Relaxed structures from a DFT study of these cases:
- an N dangling bond (backed by two Si) with S in place of the N near the interface of Si3N4 on Si(001)
- an N dangling bond (backed by two Si) near the interface of Si3N4 on Si(001)

They can include metastable forms and reference structures, such as a clean host or a free molecule. Learned potentials proposed many of the starting structures, and made any amorphous part.

A periodic cell (H17N71SSi163), relaxed in r2SCAN:
252
Lattice="11.5491 0 0 0 11.5491 0 0.5542 0.4135 28.1478" pbc="T T T"
N 6.886 3.538 0.033
Si 6.588 8.951 0.042
N 11.429 5.035 0.107
N 6.586 10.639 0.133
H 0.147 5.992 0.305
N 4.056 3.933 0.47
N 4.183 0.228 0.575
Si 9.746 0.454 0.813
Si 9.942 4.566 0.978
Si 9.74 8.471 0.972
Si 2.499 3.458 1.148
Si 5.659 3.802 1.214
Si 2.574 11.519 1.237
Si 2.828 7.723 1.323
Si 5.668 11.415 1.416
Si 5.225 7.835 1.539
Si 9.982 2.375 2.219
Si 2.136 5.661 2.341
Si 9.777 6.394 2.377
Si 5.893 5.811 2.507
Si 9.646 10.203 2.489
Si 6.005 1.92 2.578
Si 2.176 9.636 2.572
Si 2.279 1.804 2.706
Si 5.724 9.675 2.93
Si 8.046 2.164 3.724
Si 0.192 6.054 3.698
Si 0.211 2.149 3.789
Si 7.879 6.051 3.77
Si 0.111 9.881 3.767
Si 3.972 5.772 3.885
Si 7.831 9.847 3.951
Si 4.155 1.931 4.056
Si 3.846 9.732 4.219
Si 0.182 4.109 5.109
Si 7.928 4.08 5.115
Si 0.166 7.923 5.138
Si 0.164 0.224 5.191
Si 7.892 0.27 5.222
Si 7.85 7.885 5.239
Si 4.044 3.928 5.3
Si 3.945 7.697 5.317
Si 4.002 0.121 5.491
Si 9.824 4.058 6.513
Si 9.805 7.857 6.548
Si 9.805 0.178 6.595
Si 2.058 4.03 6.563
Si 6.016 4.032 6.559
Si 2.014 7.843 6.61
Si 5.924 7.835 6.594
Si 2.007 0.202 6.685
Si 6.008 0.185 6.68
Si 9.798 2.149 7.911
Si 9.802 5.947 7.931
Si 9.792 9.767 7.943
Si 5.963 2.146 7.975
Si 2.024 2.152 7.985
Si 2.04 5.93 7.959
Si 5.956 5.932 7.958
Si 2.049 9.765 7.967
Si 5.956 9.752 7.965
Si 7.893 2.146 9.311
Si 11.667 2.147 9.346
Si 3.993 2.154 9.291
Si 7.877 5.947 9.307
Si 11.694 5.929 9.337
Si 3.992 5.957 9.282
Si 7.867 9.735 9.326
Si 11.697 9.743 9.345
Si 3.999 9.771 9.291
Si 3.987 0.177 10.581
Si 7.859 0.175 10.59
Si 11.683 0.17 10.621
Si 3.977 4.071 10.676
Si 7.858 4.063 10.706
Si 11.688 4.056 10.74
Si 7.858 7.82 10.73
Si 11.702 7.817 10.741
Si 3.99 7.85 10.688
Si 2.074 0.199 11.944
Si 5.915 0.208 11.907
Si 5.893 4.084 12.036
Si 9.758 11.658 11.957
Si 2.084 4.078 12.088
Si 9.766 4.064 12.09
Si 2.091 7.836 12.112
Si 5.898 7.829 12.076
Si 9.774 7.789 12.11
Si 9.747 2.041 13.254
Si 2.111 2.096 13.337
Si 5.83 2.114 13.287
Si 2.042 9.859 13.326
Si 5.957 9.856 13.267
Si 9.768 9.76 13.369
Si 5.853 5.927 13.538
Si 2.107 5.934 13.585
Si 9.764 5.918 13.586
Si 7.785 1.991 14.512
Si 11.679 2.009 14.556
Si 4.025 9.999 14.551
Si 7.829 9.724 14.691
Si 11.684 9.805 14.73
Si 3.984 2.193 14.78
Si 7.769 5.862 14.913
Si 11.726 5.934 14.969
Si 3.998 5.933 15.083
Si 7.816 11.704 15.937
Si 7.741 3.738 16.022
Si 11.645 3.782 16.036
Si 4.068 8.208 15.965
Si 11.646 11.761 16.05
Si 4.031 0.254 16.085
Si 7.726 7.864 16.186
Si 11.794 7.987 16.239
Si 3.936 3.845 16.535
H 9.603 9.837 17.12
Si 9.677 3.207 17.182
Si 9.655 0.727 17.267
Si 9.713 8.349 17.321
Si 2.305 8.642 17.397
Si 6.004 11.666 17.415
Si 2.057 11.784 17.377
Si 5.824 8.476 17.488
Si 6.081 3.204 17.643
Si 1.762 3.365 17.649
N 6.017 10.086 18.206
N 2.12 10.233 18.248
N 1.892 1.706 18.431
N 6.24 1.537 18.468
N 2.651 7.349 18.521
N 9.588 4.19 18.702
N 5.507 7.247 18.678
H 6.244 6.551 18.752
N 6.512 4.33 18.943
N 1.091 4.484 18.867
H 6.743 10.048 18.931
H 11.479 7.162 18.967
N 3.827 4.955 19.449
Si 4.037 6.697 19.391
Si 9.927 11.233 19.378
Si 11.068 4.545 19.484
N 11.153 10.005 19.506
Si 8.087 4.132 19.647
Si 1.286 7.273 19.567
Si 9.858 8.79 19.624
Si 1.295 10.161 19.802
Si 1.321 1.533 20.074
N 8.778 10.151 20.15
S 10.723 1.461 20.196
Si 6.421 1.69 20.235
Si 5.237 4.262 20.209
Si 2.292 4.665 20.422
N 1.597 8.696 20.546
N 7.819 2.675 20.602
N 5.09 2.664 20.738
N 1.681 6.258 20.831
N 1.768 11.536 20.792
N 1.393 3.051 20.928
N 8.373 5.106 21.049
N 9.337 7.803 20.971
H 4.046 10.129 20.95
N 10.942 5.031 21.115
N 4.11 7.142 21.143
H 6.155 8.63 21.09
N 6.057 0.558 21.533
H 6.519 5.794 21.47
Si 2.537 7.656 21.529
N 5.773 5.127 21.608
Si 8.39 9.247 21.612
Si 9.58 6.179 21.656
N 6.672 9.208 21.75
Si 11.418 3.489 21.942
N 3.179 4.451 21.929
N 4.067 10.355 21.945
Si 8.35 3.636 21.965
Si 4.935 1.778 22.212
Si 4.315 5.733 22.237
Si 5.767 10.569 22.317
Si 2.754 11.445 22.283
N 9.881 2.957 22.392
N 3.25 1.526 22.457
H 11.639 8.761 22.511
Si 2.49 3.09 22.767
H 11.092 11.545 22.809
N 11.339 7.959 23.054
N 2.43 8.054 23.115
N 9.015 9.557 23.233
N 0.818 3.064 23.267
N 9.308 6.422 23.39
N 8.007 3.816 23.679
N 8.283 0.967 23.83
N 5.509 2.049 23.843
Si 9.851 8.09 23.831
N 2.131 10.812 23.823
N 10.941 11.531 23.816
Si 9.164 2.452 23.874
N 4.261 5.975 23.944
Si 1.13 7.41 23.954
N 6.117 10.828 24.022
N 1.373 5.77 24.107
Si 9.275 11.103 24.181
H 4.473 7.901 24.284
Si 2.704 9.221 24.319
N 3.091 3.501 24.363
Si 6.652 0.898 24.455
Si 8.409 5.326 24.466
H 0.621 5.256 24.558
Si 2.86 5.171 24.728
N 4.339 8.82 24.702
Si 0.844 11.537 24.787
Si 11.992 2.745 24.87
N 7.072 6.307 24.89
Si 5.524 5.643 25.035
N 10.284 2.495 25.094
Si 4.478 2.799 25.062
N 1.438 8.418 25.338
Si 5.595 9.772 25.294
N 1.315 1.484 25.547
N 10.125 8.394 25.555
N 5.256 4.138 25.796
N 11.947 4.078 25.938
N 8.845 10.846 25.853
N 9.128 4.889 26.001
N 6.625 1.015 26.2
N 11.922 10.705 26.153
N 3.956 1.729 26.316
Si 10.306 3.716 26.26
N 7.016 8.842 26.285
Si 11.698 9.028 26.271
Si 8.85 9.232 26.352
N 2.835 5.33 26.481
Si 6.8 7.077 26.453
N 4.792 10.585 26.529
N 5.229 6.515 26.593
Si 2.339 1.718 26.942
Si 5.075 0.642 27.001
H 4.062 10.055 26.987
Si 8.039 11.939 27.043
Si 4.458 5.06 27.073
Si 1.44 4.578 27.168
H 10.223 3.253 27.642
Si 8.609 5.089 27.677
N 7.825 6.592 27.698
Si 12.031 11.073 27.831
N 9.07 1.322 27.918
N 2.08 3.18 27.945
H 3 8.32 28.04
N 11.633 9.241 28.037
N 2.068 11.881 27.996
H 7.774 2.983 28.122
H 8.429 7.318 28.071
N 8.873 9.009 28.062

A periodic cell (H17N71SSi163, charge +1, net moment 1 μB), relaxed in r2SCAN:
252
Lattice="11.5491 0 0 0 11.5491 0 0.5542 0.4135 28.1478" pbc="T T T"
N 6.863 3.537 0.032
Si 6.563 8.957 0.028
N 11.41 5.02 0.106
N 6.565 10.647 0.119
H 0.094 5.995 0.255
N 4.037 3.926 0.467
N 4.161 0.222 0.572
Si 9.721 0.448 0.789
Si 9.925 4.554 0.978
Si 9.717 8.468 0.953
Si 2.48 3.451 1.14
Si 5.639 3.799 1.213
Si 2.553 11.519 1.231
Si 2.815 7.724 1.32
Si 5.651 11.416 1.405
Si 5.213 7.838 1.535
Si 9.964 2.361 2.224
Si 2.126 5.663 2.343
Si 9.767 6.393 2.379
Si 5.882 5.811 2.504
Si 9.632 10.193 2.487
Si 5.994 1.917 2.578
Si 2.162 9.632 2.575
Si 2.267 1.803 2.709
Si 5.716 9.675 2.925
Si 8.035 2.158 3.727
Si 0.184 6.051 3.695
Si 0.202 2.142 3.788
Si 7.871 6.048 3.767
Si 0.097 9.88 3.763
Si 3.966 5.769 3.885
Si 7.82 9.849 3.951
Si 4.147 1.927 4.053
Si 3.838 9.736 4.215
Si 0.179 4.107 5.111
Si 7.927 4.078 5.116
Si 0.164 7.923 5.142
Si 0.162 0.219 5.195
Si 7.893 0.268 5.228
Si 7.851 7.883 5.24
Si 4.045 3.924 5.301
Si 3.953 7.695 5.315
Si 4.004 0.117 5.494
Si 9.826 4.055 6.515
Si 9.807 0.175 6.6
Si 2.062 4.027 6.56
Si 6.02 4.027 6.557
Si 2.02 7.848 6.607
Si 5.93 7.837 6.597
Si 9.806 7.858 6.55
Si 2.01 0.199 6.685
Si 6.012 0.181 6.682
Si 9.809 2.146 7.915
Si 9.81 5.946 7.933
Si 2.036 2.148 7.982
Si 5.975 2.14 7.975
Si 2.055 5.929 7.952
Si 5.966 5.926 7.954
Si 2.068 9.766 7.972
Si 5.971 9.752 7.972
Si 9.805 9.767 7.95
Si 4.007 2.148 9.286
Si 7.907 2.144 9.312
Si 11.684 2.146 9.344
Si 7.886 5.945 9.306
Si 11.71 5.931 9.33
Si 4.008 5.953 9.276
Si 7.883 9.734 9.336
Si 11.714 9.74 9.347
Si 4.019 9.768 9.3
Si 4.016 0.18 10.587
Si 7.888 0.177 10.597
Si 11.717 0.172 10.619
Si 3.997 4.064 10.665
Si 7.875 4.059 10.706
Si 11.716 4.056 10.732
Si 4.016 7.839 10.688
Si 7.871 7.815 10.732
Si 11.729 7.815 10.74
Si 2.104 0.198 11.95
Si 5.947 0.215 11.916
Si 5.909 4.079 12.031
Si 9.797 11.665 11.958
Si 2.114 4.075 12.082
Si 9.794 4.067 12.079
Si 2.124 7.822 12.112
Si 5.916 7.819 12.091
Si 9.797 7.777 12.099
Si 2.149 2.101 13.338
Si 5.878 2.12 13.302
Si 9.802 2.054 13.252
Si 2.082 9.846 13.317
Si 9.799 9.752 13.343
Si 5.977 9.859 13.266
Si 5.878 5.903 13.547
Si 2.145 5.92 13.587
Si 9.8 5.91 13.581
Si 7.849 2.015 14.519
Si 11.73 2.025 14.573
Si 4.05 10.014 14.57
Si 7.862 9.724 14.665
Si 11.717 9.76 14.697
Si 4.024 2.189 14.786
Si 7.806 5.829 14.906
Si 11.766 5.909 14.967
Si 4.027 5.92 15.107
Si 7.856 11.707 15.903
Si 4.119 8.213 15.969
Si 11.663 11.718 15.982
Si 4.028 0.275 16.121
Si 7.873 3.73 16.073
Si 11.71 3.784 16.087
Si 7.765 7.848 16.127
Si 11.849 7.957 16.224
Si 4.008 3.805 16.565
Si 9.712 0.659 17.236
H 9.605 9.726 17.152
Si 9.797 3.145 17.293
Si 9.748 8.23 17.279
Si 2.354 8.671 17.394
Si 6.046 11.693 17.395
Si 1.999 11.78 17.387
Si 5.907 8.517 17.462
Si 6.187 3.21 17.648
Si 1.817 3.333 17.709
N 6.082 10.12 18.17
N 2.078 10.241 18.247
N 6.308 1.542 18.46
N 1.648 1.649 18.46
N 2.771 7.43 18.546
N 5.654 7.362 18.732
H 6.386 6.66 18.81
N 9.802 3.99 18.877
N 6.655 4.327 18.944
N 1.335 4.534 18.919
H 11.588 7.163 18.901
H 6.817 10.067 18.891
Si 9.836 11.014 19.282
N 4.014 5.087 19.433
Si 4.179 6.82 19.407
N 11.104 9.818 19.436
Si 1.357 7.326 19.544
Si 9.816 8.603 19.586
Si 8.227 4.061 19.698
Si 11.335 4.246 19.75
Si 1.212 10.136 19.787
Si 0.869 1.398 20.037
N 8.664 9.924 19.985
Si 6.414 1.687 20.229
Si 5.365 4.283 20.183
Si 2.466 4.878 20.268
S 10.318 1.023 20.486
N 1.639 8.731 20.549
N 5.072 2.684 20.678
N 7.77 2.663 20.674
N 0.578 2.954 20.675
N 1.754 6.327 20.818
N 1.595 11.529 20.794
H 4.001 10.238 20.876
N 9.309 7.723 20.994
H 6.111 8.669 21.025
N 8.391 5.067 21.096
N 4.166 7.164 21.181
N 10.969 5.076 21.251
N 5.988 0.554 21.504
Si 2.59 7.721 21.529
H 6.522 5.771 21.59
Si 8.339 9.179 21.557
N 5.782 5.081 21.662
Si 9.61 6.135 21.693
N 6.616 9.206 21.73
N 3.094 4.37 21.82
N 3.99 10.386 21.887
Si 8.266 3.628 22.03
Si 4.873 1.787 22.148
Si 11.27 3.521 22.053
Si 4.292 5.694 22.213
Si 2.655 11.461 22.233
Si 5.705 10.564 22.29
N 3.159 1.566 22.362
N 9.784 2.904 22.445
H 11.603 8.751 22.466
Si 2.503 3.102 22.842
H 11.027 11.578 22.801
N 11.316 7.967 23.04
N 2.419 8.07 23.116
N 0.821 3.04 23.231
N 8.973 9.542 23.188
N 9.301 6.409 23.426
N 7.943 3.816 23.748
N 8.227 0.957 23.839
N 5.435 2.026 23.806
Si 9.822 8.087 23.811
N 2.098 10.831 23.806
N 10.896 11.524 23.812
Si 9.092 2.441 23.927
N 4.226 5.943 23.918
Si 1.108 7.422 23.928
N 6.062 10.818 23.999
N 1.36 5.78 24.092
H 4.443 7.921 24.243
Si 9.229 11.085 24.151
Si 2.672 9.239 24.316
Si 6.592 0.883 24.428
N 3.087 3.525 24.378
H 0.597 5.268 24.527
Si 8.39 5.334 24.491
Si 2.83 5.198 24.744
N 4.306 8.82 24.696
Si 11.971 2.736 24.849
Si 0.8 11.536 24.771
N 7.045 6.314 24.895
Si 5.502 5.638 25.021
N 10.264 2.5 25.103
Si 4.473 2.794 25.064
N 1.408 8.424 25.324
Si 5.562 9.77 25.283
N 1.293 1.481 25.534
N 10.097 8.401 25.539
N 5.246 4.135 25.794
N 8.809 10.84 25.834
N 11.942 4.078 25.912
N 9.119 4.898 26.025
N 11.895 10.707 26.145
N 6.583 1.011 26.178
N 3.93 1.73 26.313
Si 10.302 3.727 26.263
N 6.985 8.844 26.285
Si 11.665 9.03 26.251
Si 8.823 9.23 26.338
N 2.815 5.332 26.488
Si 6.766 7.079 26.451
N 4.759 10.578 26.524
N 5.194 6.515 26.579
Si 2.31 1.713 26.933
Si 5.045 0.635 26.992
H 4.032 10.044 26.982
Si 8.009 11.94 27.012
Si 4.444 5.056 27.069
Si 1.419 4.57 27.16
H 10.248 3.277 27.655
Si 8.582 5.095 27.686
N 7.786 6.592 27.704
Si 12.008 11.064 27.82
N 9.045 1.32 27.897
N 2.058 3.174 27.94
H 2.982 8.318 28.039
N 11.611 9.236 28.024
N 2.042 11.88 27.995
H 7.747 2.982 28.107
H 8.389 7.321 28.073
N 8.849 9.011 28.053

A periodic cell (H17N71SSi163, charge +1, net moment 1 μB), relaxed in r2SCAN:
252
Lattice="11.5491 0 0 0 11.5491 0 0.5542 0.4135 28.1478" pbc="T T T"
N 6.841 3.533 0.013
N 11.378 5.016 0.052
Si 6.567 8.954 0.066
N 6.559 10.642 0.136
H 0.078 5.984 0.219
N 4.022 3.931 0.465
N 4.154 0.22 0.579
Si 9.713 0.454 0.803
Si 9.92 4.546 0.979
Si 9.717 8.457 0.987
Si 2.462 3.462 1.144
Si 5.629 3.799 1.211
Si 2.545 11.522 1.245
Si 2.811 7.73 1.327
Si 5.643 11.418 1.424
Si 5.207 7.835 1.555
Si 9.969 2.364 2.221
Si 2.118 5.669 2.34
Si 9.77 6.38 2.377
Si 5.88 5.806 2.508
Si 9.628 10.203 2.488
Si 5.99 1.923 2.579
Si 2.161 9.64 2.58
Si 2.262 1.809 2.707
Si 5.714 9.68 2.938
Si 8.035 2.163 3.725
Si 0.183 6.058 3.702
Si 0.2 2.149 3.793
Si 7.871 6.047 3.77
Si 0.098 9.887 3.77
Si 3.961 5.772 3.886
Si 7.824 9.849 3.958
Si 4.143 1.935 4.055
Si 3.836 9.736 4.225
Si 0.185 4.111 5.111
Si 7.931 4.079 5.116
Si 0.167 7.928 5.142
Si 0.166 0.226 5.197
Si 7.894 0.273 5.226
Si 7.854 7.885 5.239
Si 4.047 3.93 5.302
Si 3.949 7.7 5.319
Si 4.005 0.126 5.494
Si 9.831 4.061 6.514
Si 9.811 0.183 6.6
Si 2.065 4.034 6.564
Si 6.023 4.035 6.558
Si 2.021 7.848 6.613
Si 5.933 7.841 6.597
Si 9.811 7.861 6.551
Si 2.014 0.206 6.689
Si 6.014 0.19 6.683
Si 9.817 2.154 7.914
Si 9.821 5.951 7.931
Si 9.81 9.771 7.947
Si 2.043 2.157 7.987
Si 5.982 2.151 7.977
Si 2.06 5.934 7.96
Si 5.976 5.935 7.955
Si 2.069 9.77 7.971
Si 5.977 9.759 7.971
Si 4.015 2.16 9.291
Si 7.916 2.154 9.312
Si 11.69 2.155 9.348
Si 11.716 5.935 9.336
Si 4.019 5.962 9.281
Si 7.899 5.951 9.306
Si 7.892 9.745 9.337
Si 11.719 9.749 9.348
Si 4.022 9.778 9.298
Si 4.022 0.188 10.586
Si 7.901 0.19 10.599
Si 11.72 0.179 10.623
Si 4.013 4.077 10.675
Si 7.894 4.07 10.708
Si 11.723 4.064 10.741
Si 7.891 7.821 10.73
Si 11.735 7.821 10.741
Si 4.028 7.853 10.691
Si 2.11 0.212 11.948
Si 5.955 0.219 11.91
Si 5.932 4.087 12.036
Si 9.806 11.681 11.969
Si 2.125 4.09 12.086
Si 9.806 4.076 12.092
Si 2.13 7.837 12.109
Si 5.939 7.833 12.082
Si 9.811 7.791 12.108
Si 2.16 2.116 13.339
Si 5.89 2.121 13.296
Si 9.816 2.067 13.274
Si 2.096 9.861 13.314
Si 6.013 9.866 13.265
Si 9.811 9.767 13.355
Si 5.899 5.923 13.541
Si 2.153 5.939 13.59
Si 9.814 5.923 13.593
Si 7.853 2.004 14.522
Si 4.08 9.999 14.541
Si 11.751 2.056 14.591
Si 7.887 9.743 14.693
Si 11.734 9.796 14.698
Si 4.037 2.193 14.777
Si 7.817 5.866 14.911
Si 11.779 5.942 14.983
Si 4.046 5.936 15.088
Si 7.819 3.748 16.034
Si 4.136 8.215 15.965
Si 7.901 11.721 15.953
Si 11.72 11.749 16
Si 4.097 0.253 16.074
Si 11.717 3.818 16.121
Si 7.779 7.871 16.168
Si 11.848 7.999 16.228
Si 4.008 3.835 16.537
H 9.634 9.825 17.142
Si 9.738 3.187 17.221
Si 9.78 0.744 17.254
Si 9.76 8.332 17.302
Si 2.109 11.745 17.336
Si 2.365 8.655 17.378
Si 6.073 11.691 17.404
Si 5.902 8.518 17.478
Si 6.153 3.219 17.636
Si 1.864 3.302 17.708
N 6.085 10.121 18.201
N 2.172 10.234 18.238
N 1.871 1.629 18.398
N 6.294 1.555 18.47
N 2.724 7.398 18.541
N 5.612 7.345 18.735
N 9.652 4.016 18.813
H 6.341 6.64 18.812
N 6.571 4.346 18.942
H 11.557 7.216 18.91
H 6.824 10.078 18.913
N 1.252 4.224 19.142
Si 9.969 11.202 19.347
N 3.929 5.066 19.441
Si 4.136 6.799 19.401
N 11.185 9.958 19.427
Si 1.327 7.369 19.556
Si 9.89 8.745 19.6
Si 8.128 4.108 19.7
Si 11.138 4.061 19.69
Si 1.3 10.192 19.764
Si 1.603 1.623 20.126
N 8.806 10.103 20.099
Si 6.39 1.694 20.233
Si 5.288 4.26 20.178
Si 2.406 4.88 20.319
N 11.445 2.362 20.476
N 1.648 8.765 20.551
N 5.025 2.66 20.694
N 7.702 2.731 20.697
N 1.69 6.344 20.821
N 1.714 11.553 20.788
S 10.247 1.07 20.863
H 4.035 10.213 20.903
N 9.375 7.782 20.97
H 6.197 8.706 20.976
N 8.377 5.12 21.09
N 10.966 4.926 21.184
N 4.131 7.14 21.178
N 6.01 0.553 21.518
H 6.458 5.784 21.537
Si 2.569 7.724 21.535
N 5.75 5.064 21.644
Si 8.408 9.238 21.588
Si 9.623 6.16 21.676
N 6.68 9.224 21.709
N 3.051 4.37 21.844
N 4.036 10.351 21.915
Si 11.173 3.431 22.037
Si 8.18 3.693 22.057
Si 4.901 1.769 22.182
Si 4.271 5.691 22.223
Si 5.747 10.554 22.304
Si 2.705 11.414 22.287
N 3.198 1.523 22.429
N 9.685 2.955 22.496
H 11.614 8.77 22.515
Si 2.514 3.068 22.844
H 11.038 11.551 22.842
N 11.318 7.959 23.048
N 0.805 2.949 23.122
N 2.419 8.056 23.126
N 8.994 9.552 23.227
N 9.312 6.41 23.412
N 5.447 2.021 23.83
N 7.871 3.849 23.779
Si 9.832 8.09 23.839
N 2.109 10.795 23.828
N 8.218 0.955 23.873
N 4.226 5.928 23.92
Si 1.107 7.405 23.94
N 10.908 11.507 23.852
Si 9.016 2.467 23.973
N 6.074 10.8 24.014
N 1.355 5.759 24.064
H 4.464 7.907 24.242
Si 9.241 11.093 24.201
Si 2.682 9.204 24.35
N 3.063 3.506 24.38
Si 6.587 0.864 24.464
H 0.603 5.253 24.528
Si 8.385 5.355 24.508
Si 2.825 5.188 24.741
N 4.319 8.797 24.709
Si 11.959 2.709 24.801
Si 0.814 11.513 24.798
N 7.043 6.335 24.9
Si 5.505 5.636 25.03
N 10.253 2.511 25.081
Si 4.462 2.786 25.08
N 1.408 8.393 25.342
Si 5.569 9.754 25.307
N 1.291 1.475 25.515
N 10.1 8.394 25.561
N 5.228 4.135 25.792
N 11.962 4.066 25.85
N 8.811 10.835 25.867
N 9.131 4.902 26.023
N 6.574 1 26.2
Si 10.324 3.736 26.249
N 11.92 10.685 26.169
N 3.919 1.719 26.316
N 6.983 8.844 26.299
Si 11.674 9.012 26.285
Si 8.822 9.223 26.369
N 2.806 5.335 26.476
Si 6.761 7.085 26.469
N 4.74 10.574 26.521
N 5.19 6.511 26.578
Si 2.298 1.711 26.939
Si 5.031 0.625 27.011
H 4.045 10.026 27.011
Si 8.004 11.939 27.047
Si 1.409 4.562 27.136
Si 4.43 5.059 27.075
H 10.309 3.271 27.634
Si 8.578 5.082 27.695
N 7.79 6.584 27.703
Si 12.004 11.06 27.845
N 9.043 1.337 27.898
N 2.045 3.177 27.926
H 2.992 8.332 28.042
N 11.608 9.227 28.047
N 2.036 11.882 27.999
H 7.737 2.979 28.112
H 8.383 7.311 28.092
N 8.847 9 28.076
